DFT results

BaSrSiSe4 (P21/m)
functional: r²SCAN+rVV10
electron effective mass for density of states calculations: 1.2 m0
effective density of states in the conduction band at 300 K: 3.4e+19 cm⁻³
energy separation to the next conduction band: 0.15 eV
hole mass: 0.78 m0
m_dh*: 1.5 m0
effective valence band density of states (300 K): 4.5e+19 cm⁻³

DyFeO3 orthoferrite
functional: r²SCAN+U
electron effective mass for density of states calculations: 3.3 m0
effective density of states in the conduction band at 300 K: 1.5e+20 cm⁻³
CB1–CB2 separation within the CBM spin channel: 0.01 eV
hole mass: 2.8 m0
m_dh*: 3.3 m0
effective valence band density of states (300 K): 1.5e+20 cm⁻³

barium neodymium protactinium oxide Ba2NdPaO6 (Fm-3m)
functional: r2SCAN meta-GGA
electron effective mass for density of states calculations: 39 m0
effective density of states in the conduction band at 300 K: 6.1e+21 cm⁻³
energy separation to the next conduction band: 0.27 eV
hole mass: 0.93 m0
m_dh*: 12 m0
effective valence band density of states (300 K): 1.1e+21 cm⁻³

Nd4N2S3 (C2/m)
functional: r2SCAN meta-GGA
electron effective mass for density of states calculations: 2.0 m0
effective density of states in the conduction band at 300 K: 7e+19 cm⁻³
energy separation to the next conduction band: 1.07 eV
hole mass: 0.90 m0
m_dh*: 1.3 m0
effective valence band density of states (300 K): 3.6e+19 cm⁻³

potassium perbromate (Pnma)
functional: r2SCAN meta-GGA
electron effective mass for density of states calculations: 0.81 m0
effective density of states in the conduction band at 300 K: 1.8e+19 cm⁻³
energy separation to the next conduction band: 0.47 eV
hole mass: 10 m0
m_dh*: 15 m0
effective valence band density of states (300 K): 1.4e+21 cm⁻³

magnesium hafnium tungsten oxide MgHfWO6 (P42nm)
functional: r2SCAN meta-GGA
electron effective mass for density of states calculations: 5.3 m0
effective density of states in the conduction band at 300 K: 3.1e+20 cm⁻³
energy separation to the next conduction band: 0.09 eV
hole mass: 2.1 m0
m_dh*: 2.1 m0
effective valence band density of states (300 K): 7.8e+19 cm⁻³

europium magnesium hydride Eu4Mg3H14 (P-62m)
functional: r2SCAN meta-GGA
electron effective mass for density of states calculations: 2.4 m0
effective density of states in the conduction band at 300 K: 9.2e+19 cm⁻³
CB1–CB2 separation within the CBM spin channel: 0.00 eV
energy distance to the bottom of the conduction band of opposite spin: 0.51 eV
m_dh*: 36 m0
effective valence band density of states (300 K): 5.5e+21 cm⁻³

calcium cadmium phosphide CaCd2P2 (P-3m1)
functional: r2SCAN meta-GGA
electron effective mass for density of states calculations: 0.18 m0
effective density of states in the conduction band at 300 K: 1.9e+18 cm⁻³
energy separation to the next conduction band: 0.09 eV
hole mass: 0.48 m0
m_dh*: 0.92 m0
effective valence band density of states (300 K): 2.2e+19 cm⁻³

CaTiW(PO4)3 (Cc)
functional: r²SCAN+U
electron effective mass for density of states calculations: 4.3 m0
effective density of states in the conduction band at 300 K: 2.3e+20 cm⁻³
CB1–CB2 separation within the CBM spin channel: 0.02 eV
energy distance to the bottom of the conduction band of opposite spin: 0.80 eV
hole mass: 19 m0
m_dh*: 7.8 m0

Li4RaB2N4 (C2/c)
functional: r2SCAN meta-GGA
electron effective mass for density of states calculations: 0.53 m0
effective density of states in the conduction band at 300 K: 9.6e+18 cm⁻³
energy separation to the next conduction band: 0.73 eV
hole mass: 1.5 m0
m_dh*: 1.9 m0
effective valence band density of states (300 K): 6.7e+19 cm⁻³

thallium platinum oxide TlPt3O4 (Fm-3m)
functional: r2SCAN meta-GGA
electron effective mass for density of states calculations: 2.7 m0
effective density of states in the conduction band at 300 K: 1.1e+20 cm⁻³
energy separation to the next conduction band: 0.01 eV
hole mass: 1.6 m0
m_dh*: 4.2 m0
effective valence band density of states (300 K): 2.2e+20 cm⁻³

thallium neodymium thulium sulfide Tl4Nd3TmS8 (R-3m)
functional: r²SCAN+rVV10
electron effective mass for density of states calculations: 1.3 m0
effective density of states in the conduction band at 300 K: 3.6e+19 cm⁻³
energy separation to the next conduction band: 0.15 eV
hole mass: 0.36 m0
m_dh*: 0.38 m0
effective valence band density of states (300 K): 5.8e+18 cm⁻³

potassium manganese gold sulfide KMnAuS2 (Cmme)
functional: r²SCAN+rVV10
electron effective mass for density of states calculations: 0.57 m0
effective density of states in the conduction band at 300 K: 1.1e+19 cm⁻³
CB1–CB2 separation within the CBM spin channel: 0.25 eV
hole mass: 2.0 m0
m_dh*: 3.6 m0
effective valence band density of states (300 K): 1.7e+20 cm⁻³

barium calcium manganese selenide BaCa2MnSe4 (Cmcm)
functional: r²SCAN+rVV10
electron effective mass for density of states calculations: 0.71 m0
effective density of states in the conduction band at 300 K: 1.5e+19 cm⁻³
CB1–CB2 separation within the CBM spin channel: 0.13 eV
hole mass: 1.5 m0
m_dh*: 2.6 m0
effective valence band density of states (300 K): 1e+20 cm⁻³

Sr2RhPuO6 (P21/c)
functional: r2SCAN meta-GGA
electron effective mass for density of states calculations: 7.1 m0
effective density of states in the conduction band at 300 K: 4.7e+20 cm⁻³
CB1–CB2 separation within the CBM spin channel: 0.00 eV
energy distance to the bottom of the conduction band of opposite spin: 0.81 eV
hole mass: 3.4 m0
m_dh*: 2.5 m0

C28H22Cl4O4 (P-1)
functional: r²SCAN+rVV10
electron effective mass for density of states calculations: 3.4 m0
effective density of states in the conduction band at 300 K: 1.6e+20 cm⁻³
energy separation to the next conduction band: 2.17 eV
hole mass: 1.3 m0
m_dh*: 3.2 m0
effective valence band density of states (300 K): 1.4e+20 cm⁻³

C34H32N2O4 (P-1)
functional: r²SCAN+rVV10
electron effective mass for density of states calculations: 8.5 m0
effective density of states in the conduction band at 300 K: 6.2e+20 cm⁻³
energy separation to the next conduction band: 0.15 eV
hole mass: 12 m0
m_dh*: 6.8 m0
effective valence band density of states (300 K): 4.4e+20 cm⁻³

MgScInBr6 (P312)
functional: r²SCAN+rVV10
electron effective mass for density of states calculations: 6.8 m0
effective density of states in the conduction band at 300 K: 4.5e+20 cm⁻³
energy separation to the next conduction band: 0.01 eV
hole mass: 0.74 m0
m_dh*: 0.73 m0
effective valence band density of states (300 K): 1.6e+19 cm⁻³

strontium indium plutonium oxide Sr2InPuO6 (P21/c)
functional: r2SCAN meta-GGA
electron effective mass for density of states calculations: 18 m0
effective density of states in the conduction band at 300 K: 1.9e+21 cm⁻³
CB1–CB2 separation within the CBM spin channel: 0.00 eV
energy distance to the bottom of the conduction band of opposite spin: 0.48 eV
hole mass: 4.9 m0
m_dh*: 3.8 m0

C3H8N4O2 (P21/c)
functional: r²SCAN+rVV10
electron effective mass for density of states calculations: 9.2 m0
effective density of states in the conduction band at 300 K: 7e+20 cm⁻³
energy separation to the next conduction band: 0.00 eV
hole mass: 4.1 m0
m_dh*: 5.7 m0
effective valence band density of states (300 K): 3.4e+20 cm⁻³

NiGaAtO6 (P-31c)
functional: r²SCAN+U
electron effective mass for density of states calculations: 0.33 m0
effective density of states in the conduction band at 300 K: 4.7e+18 cm⁻³
CB1–CB2 separation within the CBM spin channel: 0.80 eV
hole mass: 3.3 m0
m_dh*: 7.2 m0
effective valence band density of states (300 K): 4.9e+20 cm⁻³

C14H8N2O4 (Pc)
functional: r²SCAN+rVV10
electron effective mass for density of states calculations: 7.3 m0
effective density of states in the conduction band at 300 K: 5e+20 cm⁻³
energy separation to the next conduction band: 0.00 eV
hole mass: 6.3 m0
m_dh*: 6.0 m0
effective valence band density of states (300 K): 3.7e+20 cm⁻³

cesium tungsten fluoride CsWF6 (C2/c)
functional: r²SCAN+U
electron effective mass for density of states calculations: 22 m0
effective density of states in the conduction band at 300 K: 2.5e+21 cm⁻³
CB1–CB2 separation within the CBM spin channel: 0.00 eV
energy distance to the bottom of the conduction band of opposite spin: 0.47 eV
m_dh*: 15 m0
effective valence band density of states (300 K): 1.4e+21 cm⁻³

samarium copper tungsten oxide SmCuW2O8 (P-1)
functional: r2SCAN meta-GGA
electron effective mass for density of states calculations: 6.3 m0
effective density of states in the conduction band at 300 K: 4e+20 cm⁻³
energy separation to the next conduction band: 0.23 eV
hole mass: 4.8 m0
m_dh*: 7.1 m0
effective valence band density of states (300 K): 4.7e+20 cm⁻³